At the PBEsol level, Cl substituting for Te in Cd4Se3Te (P4/mmm) (substituted fraction x = 1/4) (remark: doubtful) shows a substitutional energy of -1.52 eV. According to PBE, the (110) surface of Ni2Cu3Al5 (P4/mmm) (8.3 Å film) has an average nearest-neighbour interatomic distance of 2.504 Å, a distance between the top and bottom atomic planes of the slab of 6.496 Å and a minimum interatomic distance of 2.411 Å. According to r2SCAN+D3(BJ)-ATM, InGa2As3 (100) (Imm2) (film 4.1 angstroms in thickness) has a surface formation energy of 0.62 J/m². At the PBE level, Y2NiPtSb2 (P-4m2) (remark: doubtful: the gap is so narrow that the bands may be crossed or inverted) shows a calculated Eg of 0.07 eV. At the r2SCAN level, Hg3Zn3Se5Te (P3m1) shows a formation energy from the elements of -0.47 eV atom⁻¹. At the BLYP level, a neutral O vacancy defect (site 2 of 2) in Li2TaNbO6 (R3) (40-atom supercell, referenced to the pure elements) (remark: doubtful: it includes the strain energy of another functional's geometry) shows a defect formation energy of 6.21 eV. According to PBEsol, Na2BiNbO6 (R3) has a calculated widest DOS gap near the Fermi level EF of 1.143 eV and a calculated energy gap between occupied and unoccupied states of 1.143 eV. At the r2SCAN level, Zr substituting for Hf (site 1 of 3) in Hf5TiN6 (P4/mmm) (20% Zr doping) shows a mean density of states in a window of roughly ±0.4 eV centred on EF of 0.326 states/eV per atom. At the SevenNet-l3i5 (machine-learned potential) level, Ca3La3CdPb (R-3m) shows a C44 of 11.31 GPa, a max. Γ phonon freq. (computed cell) of 178.0 cm^-1, a Poisson's ratio νH in the Hill approximation of 0.303, a longitudinal sound speed in the polycrystalline material of 2.911 km/s, a polycrystalline transverse sound velocity of 1.548 km/s and a ΘD (elastic) of 160.1 K. At the PET-OMat-S (machine-learned potential) level, I substituting for Se in a sheet of SiSSe (substituted fraction x = 1/12) shows a substitutional energy of 0.42 eV. According to PBE, a neutral Te-on-Bi antisite in a sheet of BiSbTe3 (periodic cell with 20 atoms) has a vacuum work function of 4.59 eV. According to MACE-MPA-0 (machine-learned potential), ZrPtSi2 (Pmma) has a formation energy from the elements of -0.69 eV atom⁻¹. According to PET-OMat-S (machine-learned potential), AlInGa2S6 (R3) has a bulk elastic modulus of 79 GPa. At the PBEsol level, a neutral Si vacancy (site 1 of 4) in TiNbSi4 (Amm2) (30-atom cell) shows a mean density of states in a window of roughly ±0.4 eV centred on EF of 0.319 states/eV per atom. According to r2SCAN, Na3LiC2O6 (Cm) (remark: doubtful: it includes the strain energy of another functional's geometry) has a Na2CO3–Li2CO3 mixing energy (C2/m endmembers as reference) of 27.11 meV atom⁻¹. At the PBE level, Fe substituting for Ni in NiO (I4/mmm) (under +2.4% of biaxial strain in the (001) plane, 25% Fe) (remark: not the ground state) shows a unit-cell parameter a of 3.045 Å, a mean distance between the dopant and its 6 nearest neighbours of 2.128 Å and an atomic volume change ΔΩ/Ω0 of 1.629 %.